## YSiB in No. 187
r2SCAN meta-GGA results
formation energy: -0.71 eV/atom

## Ag2PuF6 in No. 71
r2SCAN meta-GGA results
formation energy: -2.70 eV/atom

## MgGaSb in Pnma
r2SCAN meta-GGA results
formation energy: -0.15 eV/atom

## ScAg4 in No. 139
r2SCAN meta-GGA results
formation energy: -0.14 eV/atom

## Y12Ni6Au in No. 204
r2SCAN meta-GGA results
formation energy: -0.33 eV/atom

## Ti11Rh9Pt4 in No. 65
r2SCAN meta-GGA results
formation energy: -0.84 eV/atom

## Mg6IrAg3 in No. 11
r2SCAN meta-GGA results
formation energy: -0.22 eV/atom

## Ag4SiS4 in No. 5
r2SCAN meta-GGA results
formation energy: -0.29 eV/atom

## BaNiS2 in Cmcm
r2SCAN meta-GGA results
formation energy: -1.43 eV/atom

## Pb4Te2SeS in No. 10
r²SCAN+rVV10 results
formation energy: -0.56 eV/atom

## MgPd4Ag4 in I4/mmm
r2SCAN meta-GGA results
formation energy: -0.19 eV/atom

## CoGe in No. 12
r2SCAN meta-GGA results
formation energy: 0.07 eV/atom

## MnPd3Cu2 in No. 65
r2SCAN meta-GGA results
formation energy: -0.30 eV/atom

## C16H11AgN4O3 in No. 2
r²SCAN+rVV10 results
formation energy: 0.10 eV/atom

## TaAu2 in I4/mmm
r2SCAN meta-GGA results
formation energy: -0.09 eV/atom

## Cs2KMg2H7 in No. 139
r2SCAN meta-GGA results
formation energy: -0.33 eV/atom

## C8HCsN4O2 in No. 2
r²SCAN+rVV10 results
formation energy: -0.20 eV/atom

## CaPd6Ga12 in No. 166
r2SCAN meta-GGA results
formation energy: -0.49 eV/atom

## ScNiZn2 in No. 216
r2SCAN meta-GGA results
formation energy: -0.33 eV/atom

## Y2NiAl7 in I41md
r2SCAN meta-GGA results
formation energy: -0.46 eV/atom

## CsInO2 in No. 122
r2SCAN meta-GGA results
formation energy: -1.68 eV/atom

## Ca8AuGa2 in No. 12
r2SCAN meta-GGA results
formation energy: -0.39 eV/atom

## Ba2BePaS5 in No. 4
r²SCAN+rVV10 results
formation energy: -1.99 eV/atom

## Sc2CrMn3 in C2
r2SCAN meta-GGA results
formation energy: -0.09 eV/atom

## SrPt2P in No. 180
r2SCAN meta-GGA results
formation energy: -1.05 eV/atom

## Sc2Mg in No. 12
r2SCAN meta-GGA results
formation energy: 0.00 eV/atom

## Ti2Pt2SnGe in No. 6
r2SCAN meta-GGA results
formation energy: -0.94 eV/atom

## Ta2MnCo in No. 225
r2SCAN meta-GGA results
formation energy: -0.14 eV/atom

## W2Fe3Si in No. 194
r2SCAN meta-GGA results
formation energy: -0.15 eV/atom

## La2Co2Si in R-3m
r²SCAN+rVV10 results
formation energy: -0.31 eV/atom

## K2CdFeO4 in No. 82
r²SCAN+U results
formation energy: -1.50 eV/atom

## Sr6P3F in No. 36
r²SCAN+rVV10 results
formation energy: -1.51 eV/atom